First-principles data

Sb2CrO2S3 (space group I4/mmm) / PBEsol / B0: 98 GPa
ScPt2Si2 (space group I4/mmm) / r2SCAN / mean atomic volume: 16.1 A^3/atom
RbK2LaI6 (space group R3) / HSE06 / calculated Eg: 4.76 eV
CdZn4Se4Te (space group Imm2), at 0.5 GPa / HSE06 / calculated Eg: 1.59 eV
Ta2O5 (space group Pmmn), under uniaxial strain of +3% in the [010] direction / PBEsol (remark: doubtful: two programs disagree under PBEsol) / calculated Eg: 2.26 eV; vs lab value: unstrained Ta2O5 (phase not stated): band gap 3.9 eV
CaHfSb (space group P4/nmm) / PET-OMat-S (machine-learned potential) / C44: 33.35 GPa / Hill-averaged Poisson ratio: 0.267 / longitudinal wave speed cL in a polycrystal: 3.845 km/s / polycrystalline transverse sound velocity: 2.168 km/s / θD^el: 241.2 K
CsOsF6 (space group R-3m), +2.4% shear strain between [1-100] and [11-20] / HSE06 / calculated Eg: 3.70 eV
Pt3Se6S2 (space group P1) / HSE06 / near-Fermi-level density of states (DOS, window half-width ≈ 0.4 eV): 0.263 states/eV per atom